Simulation summary

formula & symmetry & method & remark & formation enthalpy [eV/atom] & experiment \\
\hline
SrZnHgAl$_{2}$ & No. 63 & PBEsol & - & -0.34 & - \\
Ca$_{2}$PdCuP$_{2}$ & No. 187 & MACE-MPA-0 (machine-learned potential) & - & -0.93 & - \\
AgI3 & R-3m & HSE06 & - & -0.27 & - \\
wurtzite zinc telluride & No. 186 & SOGGA & - & -0.35 & ZnTe (F-43m): formation enthalpy = -28.1 kcal/mol, or -0.609 eV/atom (298 K) \\
CsInS2 & I-4m2 & HSE06 & - & -1.01 & - \\
K$_{2}$CaMgAs$_{2}$ & No. 115 & PBEsol & - & -0.76 & - \\
In$_{2}$Ga$_{3}$As$_{4}$Sb & No. 8 & MACE-MPA-0 (machine-learned potential) & - & -0.25 & - \\
Na$_{2}$GeBr$_{4}$ & No. 65 & PBEsol & - & -1.26 & - \\
Zr$_{2}$NbN & No. 194 & r²SCAN & - & -0.86 & - \\
ReSeTe & No. 6 & vdW-DF3-opt1 & - & -0.02 & - \\
MgAs$_{4}$ & No. 14 & PBEsol & - & -0.19 & MgAs4 (P41212): formation enthalpy = -126 kJ/mol (298 K) \\
C54 RuAl$_{2}$ & - & r²SCAN & - & -0.78 & - \\
strontium indium oxide (SrIn$_{2}$O$_{4}$) & No. 11 & WC & doubtful: it includes the strain energy of another functional's geometry & -1.99 & - \\
SrCu4As2 & R-3m & rev-vdW-DF2 & - & -0.36 & - \\
C15 LaNi$_{2}$ & No. 227 & rVV10 & - & -0.32 & LaNi2 (phase not stated): formation enthalpy = -59.9 kJ/mol \\
Sc$_{3}$RuRh$_{2}$ & No. 164 & optB88-vdW & doubtful: it includes the strain energy of another functional's geometry & -0.96 & - \\